Simulation summary

Q: What does DFT-r2SCAN give for the point defect Sr$_{\mathrm{i}}$ (q = 0) in Ni$_4$SrSbAs$_2$ (P4/mmm, no. 123) (32-atom cell)?
A: The maximum atomic displacement in the host lattice is 0.211 angstrom.